HSE predicts that MgCdS2 (space group P41212) has a net magnetization of 0.00 μB per atom.
r²SCAN predicts that C11b HfPd₂ has a net magnetization of 0.00 μB per atom.
r²SCAN gives Ru₁₅IrSi₁₆ (space group Fm3̄m) a net magnetization of 0.00 μB per atom.
r2SCAN+rVV10 predicts that CsCuTe (space group Cmcm) has a net magnetization of 0.00 μB per atom.
r²SCAN gives Zr₅C₄N (space group R3̄m) a net magnetization of 0.00 μB per atom.
r²SCAN gives TiPt6Sn (space group R-3m) a net magnetization of 0.00 μB per atom.
r²SCAN gives NiPt6Zn2 (space group Amm2) (remark: the magnetic order is undecided) a net magnetization of 0.00 μB per atom.
r²SCAN predicts that Ac2AsS (space group R-3m) has a net magnetization of 0.00 μB per atom.
r2SCAN+rVV10 gives ZnGeP₂ (space group R3m) a net magnetization of 0.00 μB per atom.
r²SCAN predicts that Mg₃NiTi₄O₁₂ (space group R3̄) (remark: the magnetic order is undecided) has a net magnetization of 0.10 μB per atom.
GGA-PBEsol predicts that Ta₇Rh₂₁Pt₁₂ (space group P6̄m2) has a net magnetization of 0.00 μB per atom.
r²SCAN predicts that Rh5Bi8 (space group P-1) has a net magnetization of 0.00 μB per atom.
r2SCANh gives LaIrO₃ (space group Pnma) a net magnetization of 0.00 μB per atom.
r²SCAN gives Sc₇B₂N₅H₂ (space group R3m) a net magnetization of 0.00 μB per atom.
r2SCAN+U+rVV10 gives CuTaO₄ (space group Imma) a net magnetization of 0.33 μB per atom.
r²SCAN predicts that CdGe(SO₄)₂ (space group C2/m) has a net magnetization of 0.00 μB per atom.